Computed values

## TiMoFe$_2$ (P4/mmm)
WC results
magnetization M: 0.45 μB per atom

## Ti$_4$Fe$_3$Co (Im$\bar{3}$m)
DFT-PBE results
magnetization M: 0.10 μB per atom

## WVO$_4$ (Cmmm), (010) facet, film 3.4 angstroms in thickness
WC results
magnetization M: 0.43 μB per atom

## B20 MnSi (P213), (001) surface, 6.8 Å film
RPBE results
magnetization M: 0.91 μB per atom

## MnCrGe$_2$ (Fm$\bar{3}$m), (110) facet, film 6.2 angstroms in thickness
DFT (LDA) results
magnetization M: 0.90 μB per atom

## L12 Fe3Ni (Pm-3m), (111) surface, 8.3 Å film
DFT-PBE results
magnetization M: 2.15 μB per atom

## awaruite (Ni$_3$Fe), (111) facet, film 6.0 angstroms in thickness
DFT-PBE results
magnetization M: 1.22 μB per atom

## CeAsS (P4/nmm)
DFT-PBE results
magnetization M: 0.21 μB per atom

## La4CuNiO8 (Cmmm)
PBE+U results
magnetization M: 0.14 μB per atom

## ZrFe6Si6 (P6/mmm)
DFT-PBEsol results
remark: not the ground state
magnetization M: 0.55 μB per atom

## Co (cobalt) (Fm$\bar{3}$m)
DFT (r2SCAN) results
magnetization M: 1.81 μB per atom
experimental value: saturation moment per atom = 1.74 μB (fcc, saturation magnetization)

## NiAs-type chromium antimonide (P6$_3$/mmc)
DFT-PBE results
magnetization M: 1.39 μB per atom

## Mn$_2$P (dimanganese phosphide) (P$\bar{6}$2m), (10$\bar{1}$0) facet, film 15.6 angstroms in thickness
DFT-PBEsol results
magnetization M: 1.22 μB per atom

## Ni (nickel) (Fm$\bar{3}$m), (110) facet, film 8.6 angstroms in thickness
DFT-PBEsol results
magnetization M: 0.68 μB per atom

## bcc iron (Im$\bar{3}$m), (110) facet, film 9.9 angstroms in thickness
DFT (LDA) results
magnetization M: 2.27 μB per atom

## FeGa (Pm$\bar{3}$m)
DFT (r2SCAN) results
magnetization M: 1.12 μB per atom

## tetragonal iron telluride (P4/nmm), nanosheet, number of layers: 1
PBE+D3(BJ) results
magnetization M: 0.94 μB per atom

## IrCoNiCu (Pmm2), (110) facet, film 6.4 angstroms in thickness
DFT-PBE results
remark: doubtful
magnetization M: 0.78 μB per atom

## NbCrP (Pnma), (001) facet, film 3.7 angstroms in thickness
DFT (r2SCAN) results
magnetization M: 0.28 μB per atom

## TiGeSb, (100) surface slab, about 7 Å thick, with lutetium in place of the outermost antimony
WC results
magnetization M: 0.13 μB per atom

## TiCrN$_2$ (P4/mmm)
DFT (r2SCAN) results
magnetization M: 0.63 μB per atom

## FeNiB, (010) surface slab, thickness ≈ 8 Å, indexed as {100} in the underlying tetragonal cell, Pd substituted for the outermost Fe
DFT-PBE results
magnetization M: 0.44 μB per atom

## CoCu$_2$ (I4/mmm), (001) facet, film 11.0 angstroms in thickness
DFT (LDA) results
magnetization M: 0.49 μB per atom

## L10 NiFe, (101) facet, film 8.2 angstroms in thickness
DFT-PBE results
magnetization M: 1.69 μB per atom

## Mn2FeCo5 (C2/m)
DFT-PBEsol results
magnetization M: 2.01 μB per atom

## BaSrMnSnO$_6$ (P3m1)
PBEsol+U results
magnetization M: 0.30 μB per atom

## CoAg (R-3m), (11-20) surface, 4.0 Å film
DFT-PBEsol results
magnetization M: 0.93 μB per atom

## Fe3MnPtNi (P4mm)
DFT-PBEsol results
remark: doubtful
magnetization M: 1.01 μB per atom

## Nb$_2$CrFe (P4/mmm), (110) facet, film 8.6 angstroms in thickness
DFT-PBE results
magnetization M: 0.35 μB per atom

## TiVO$_4$ (I$\bar{4}$m2), (100) facet, film 5.6 angstroms in thickness
DFT-PBE results
magnetization M: 0.13 μB per atom

## CoPd (R$\bar{3}$m)
DFT (LDA) results
magnetization M: 1.08 μB per atom
experimental value: CoPd (Fm-3m): saturation moment per atom = 1.16 μB (extrapolated to 0 K and infinite field, magnetic induction)

## CuNi (P4/mmm), (110) facet, film 7.0 angstroms in thickness
DFT-PBEsol results
magnetization M: 0.30 μB per atom